DFT results

Formula  Case  Functional  Remark  Result
amorphous SiO2 with 4.1 OH per nm²  reaction O-H* + WCl5 → O-WCl4* + HCl at a full inhibitor layer of bis(dimethylamino)dimethylsilane (bound by SiMe2(NMe2)2 + H* → SiC4H12N* + C2H7N; 2.1 per nm²), 1.45 nm² cell, gas at 10 Pa  transition-state theory on rev-vdW-DF2//r2SCAN+rVV10  not checked against measurements; an unconfirmed saddle; one patch of a glass that a learned potential made; the slab has a lower form; with estimated vibrations  Arrhenius activation energy for reaction from the adsorbed state (400 °C) 1.19 eV; log10 of the rate constant from the adsorbed state in s⁻¹ at 400 °C 4.3; log10 of the rate constant of the reverse reaction in s⁻¹ at 400 °C 11.6; log10 of the reaction probability at 400 °C -6.5
a-Si3N4 with 4.3 F/nm² and 4.3 NH/nm²  reaction N-H* + HfCp(NMe2)3 → N-Hf(C5H5)(NMe2)2* + HNMe2 (HfCp(NMe2)3 = (cyclopentadienyl)tris(dimethylamido)hafnium), supercell area 1.16 nm², p_gas = 10 Pa  transition-state theory on HSE06-D3(BJ)//r2SCAN+rVV10  r2SCAN+rVV10 missed its lab check on sticking probabilities; crowded by its periodic images; its edge-sharing tetrahedra may be unusually reactive; one patch of a glass that a learned potential made; other bonds change too; the adsorbed molecule has a nearly broken bond; the slab has a lower form  Arrhenius activation energy for reaction from the adsorbed state (250 °C) 0.57 eV; log10 of the rate constant from the adsorbed state in s⁻¹ at 250 °C 7.0
non-crystalline Al2O3 with 7.2 surface OH groups per square nanometer  reaction [CH3O3S]* + MoO2Cl2 → Cl* + [CH3O3S]MoO2Cl at a full inhibitor layer of methanesulfonic acid (bound by MeSO3H + OH* → CH3SO3* + H2O; 3.6 per nm²), supercell area 1.11 nm², p_gas = 10 Pa  transition-state theory on optB88-vdW//r2SCAN+rVV10  not checked against measurements; from a constrained structure, not a true saddle; one patch of a glass that a learned potential made; the slab has a lower form; the true top may be higher; with estimated vibrations  Arrhenius activation energy for reaction from the adsorbed state (400 °C) 0.98 eV; log10 of the rate constant from the adsorbed state in s⁻¹ at 400 °C 5.9; log10 of the reaction probability at 400 °C -6.4
bare Ru(0001)  reaction Hf(NEtMe)4 → C12H31HfN4* + H* (by C-H scission; Hf(NEtMe)4 = tetrakis(ethylmethylamido)hafnium) at a full inhibitor layer of pyridine (bound by pyridine → pyridine*; 2.5 per nm²), less one molecule per cell,, 1.57 nm² cell, gas at 10 Pa  transition-state theory on rev-vdW-DF2//r2SCAN+rVV10  not checked against measurements; with estimated vibrations  Arrhenius activation energy for reaction from the adsorbed state (250 °C) 0.54 eV; log10 of the rate constant from the adsorbed state in s⁻¹ at 250 °C 4.6; log10 of the rate constant of the reverse reaction in s⁻¹ at 250 °C 8.6; log10 of the reaction probability at 250 °C -6.3
clean W(110)  reaction SiH2(NEt2)2 → SiH(NEt2)2* + H* (SiH2(NEt2)2 = bis(diethylamino)silane) at a full inhibitor layer of aniline (bound by aniline → C6H6N* + ½ H2; 2.0 per nm²), less one molecule per cell,, supercell area 1.48 nm², p_gas = 10 Pa  transition-state theory on r2SCAN+rVV10  not checked against measurements; with estimated vibrations  Arrhenius activation energy for reaction from the adsorbed state (250 °C) 0.20 eV; log10 of the first-order pre-exponential factor for reaction of the adsorbed species in s⁻¹ at 250 °C 13.1; log10 of the rate constant from the adsorbed state in s⁻¹ at 250 °C 11.1; log10 of the rate constant of the reverse reaction in s⁻¹ at 250 °C 11.7; log10 of the reaction probability at 250 °C 0.0
non-crystalline HfO2 with 6.7 surface OH groups per square nanometer  reaction O-H* + Hf(OtBu)4 → O-Hf(OtBu)3* + tBuOH (Hf(OtBu)4 = tetrakis(tert-butoxo)hafnium), supercell area 2.39 nm², p_gas = 10 Pa  transition-state theory on HSE06-D3(BJ)//r2SCAN+rVV10  r2SCAN+rVV10 missed its lab check on sticking probabilities; one patch of a glass that a learned potential made  Arrhenius activation energy for reaction from the adsorbed state (250 °C) 0.27 eV; log10 of the rate constant from the adsorbed state in s⁻¹ at 250 °C 10.7; log10 of the reaction probability at 250 °C 0.0
bare Cu(111)  reaction Hf(NEtMe)4 → C12H31HfN4* + H* (by C-H scission; Hf(NEtMe)4 = tetrakis(ethylmethylamido)hafnium) at a full inhibitor layer of pyridine (bound by pyridine → C5H4N* + ½ H2; 4.7 per nm²), 1.48 nm² cell, gas at 10 Pa  transition-state theory on rev-vdW-DF2//r2SCAN+rVV10  not checked against measurements; a higher saddle may lie on the way; the inhibitors move aside, over an unknown barrier; with estimated vibrations  Arrhenius activation energy for reaction from the adsorbed state (250 °C) 2.71 eV; log10 of the rate constant from the adsorbed state in s⁻¹ at 250 °C -13.7; log10 of the rate constant of the reverse reaction in s⁻¹ at 250 °C 9.1; log10 of the reaction probability at 250 °C -29.1